r2SCAN meta-GGA gives a film with its surfaces parallel to the (112̄0) planes of MgSc₂Au₄In (about 12 Å thick ({110} on the underlying cubic axes), with Ga for the outermost In) a WF of 3.98 eV.

rev-vdW-DF2 gives the (1 0 0) surface plane of YNbSn in P4/nmm (10.4 Å film) a WF of 3.88 eV.

optB88-vdW predicts that a film with its surfaces parallel to the (101) planes of Mg₃AuAg₂ (about 9 Å thick ({310} on the underlying cubic axes), with Cd for the outermost Ag) has a WF of 3.79 eV.

r2SCAN meta-GGA predicts that the (112̄0) surface plane of Ti₄SiC₂Sb in P6̄m2 (7.8 Å film) has a WF of 3.79 eV.

DFT (PBEsol) predicts that the (110) surface of ε-Ti2N in P42/mnm (13.9 Å film) has a WF of 3.61 eV.

DFT (PBEsol) gives the (110) surface of Ba2Sr6Ca in C2/m (10.8 Å film) a WF of 2.40 eV.

DFT (PBEsol) predicts that the (101̄1) surface plane of Mg₆Pt₂Ag in P3̄m1 (10.8 Å film) has a WF of 3.77 eV.

DFT-LDA predicts that the (0 1 0) surface plane of Ca₃Ni₂Ga₄ in C2/m (6.4 Å film) has a WF of 3.13 eV.

HSE06 hybrid DFT gives the (101̄0) surface plane of La₃Au₂Ag₃ in P6̄2m (12.9 Å film) a WF of 2.91 eV.

r2SCAN+SOC predicts that the (112̄0) surface plane of Y₄ZnC₂Bi in P6̄m2 (9.1 Å film) has a WF of 2.88 eV.

HSEsol+SOC predicts that a (001) film of MgScNi (about 8 Å thick (on the ordered crystal's own axes)) has a WF of 3.69 eV.

r2SCAN meta-GGA predicts that the (112̄0) surface plane of B₅P₂AsSb₂ in R3m (5.2 Å film) has a WF of 5.38 eV.

HSE06 hybrid DFT gives a film with its surfaces parallel to the (010) planes of HfZr₃Nb (about 14 Å thick (on the ordered crystal's own axes), with Ti for the outermost Zr) a WF of 3.94 eV.

DFT (PBEsol) predicts that the (1 0 0) surface plane of Ba₂GaSnAs in P2₁/m (7.5 Å film) (remark: doubtful) has a WF of 3.04 eV.

HSE06 hybrid DFT gives the (110) surface of Sc2IrAl in P4/mmm (7.0 Å film) a WF of 4.07 eV.

HSE06 hybrid DFT predicts that the (1 1 0) surface plane of half-Heusler YbPdBi (9.4 Å film) has a WF of 3.80 eV.

HSE06 hybrid DFT gives the (1 0 1) surface plane of V₆Ga₂C in I4/mmm (13.2 Å film) a WF of 4.28 eV.

DFT (PBEsol) predicts that the (11-20) surface of Mg4IrPtAl2 in P-6m2 (8.6 Å film) has a WF of 4.22 eV.

r2SCAN+SOC predicts that the (1 0 0) surface plane of V₃Mo₈ in C2/m (14.1 Å film) has a WF of 4.32 eV.

r2SCAN meta-GGA predicts that the (1 0 0) surface plane of BaAu in Pnma (16.5 Å film) has a WF of 2.05 eV.

HSE06 hybrid DFT predicts that the (1 0 0) surface plane of FePd₂Cu in I4/mmm (7.8 Å film) has a WF of 4.56 eV.

r2SCAN+rVV10 predicts that the (1 0 0) surface plane of TiIrCoGe in I4̄m2 (9.6 Å film) has a WF of 4.30 eV.

SCAN+rVV10 predicts that the (1 1 0) surface plane of ordered MgZr₀.₅Ti₀.₅ in P4mm (10.5 Å film) has a WF of 3.61 eV.

SOGGA gives the (112̄0) surface plane of CaNbB₄ in P6/mmm (6.2 Å film) a WF of 3.57 eV.

r2SCAN meta-GGA gives a film with its surfaces parallel to the (010) planes of TaWSi (about 9 Å thick ({100} on the underlying tetragonal axes), with Mo for the outermost Ta) a WF of 4.09 eV.

DFT (PBEsol) predicts that a film with its surfaces parallel to the (101̄0) planes of Hf₂ZnC (about 8 Å thick (on the ordered crystal's own axes), with Sn for the outermost Zn) has a WF of 4.07 eV.

EV93 predicts that the (0001) surface of ScAl2Si2 in P-3m1 (6.2 Å film) has a WF of 3.92 eV.

r2SCAN meta-GGA predicts that the (1 0 0) surface plane of Ag₂CuIn₄ in C2/m (11.9 Å film) (remark: doubtful) has a WF of 3.91 eV.

vdW-DF-cx gives the (1 0 0) surface plane of CaPd₂GaGe in P4/nmm (6.2 Å film) a WF of 3.62 eV.

DFT-LDA predicts that the (100) surface of TaRuCo2 in I4/mmm (7.4 Å film) has a WF of 4.35 eV.

r2SCAN meta-GGA gives the (10-10) surface of Sc4RhPt2Zn in R-3m (4.0 Å film) a WF of 3.08 eV.

r2SCAN+D4 gives the (10-10) surface of Cu5Al in P-62m (11.5 Å film) a WF of 4.44 eV.